Crystal & Symmetry & Method & Formation energy [eV per atom] \\
\hline
orthorhombic Pa2MnSi5 & Amm2, #38 & DFT (r2SCAN) & -0.4 \\
tetragonal Mg2BeP2 & P-4m2, #115 & LAK & -0.5 \\
YAlSi & Cmcm & DFT (PBE) & -0.6 \\
hexagonal ZrTiB4 & P6/mmm, #191 & DFT (PBE) & -1.0 \\
monoclinic Li2V2O5(SO4) & Cc, #9 & r²SCAN+U & -2.1 \\
tetragonal GdZnBr5 & P4/n, #85 & DFT (r2SCAN) & -1.6 \\
monoclinic K3Cu8Te2S4 & C2/m, #12 & DFT (r2SCAN) & -0.6 \\
orthorhombic Ag3TaS4 & Pmn21, #31 & r²SCAN+rVV10 & -0.5 \\
rhombohedral TbPt2Al & R-3m, #166 & DFT (PBE) & -1.2 \\
rhombohedral AgAuGa2O4 & R3m, #160 & DFT (r2SCAN) & -1.4 \\
YbLuCuSe3 & Cmcm & r²SCAN+rVV10 & -1.7 \\
tetragonal CaZn2Si2 & I4/mmm, #139 & DFT (r2SCAN) & -0.3 \\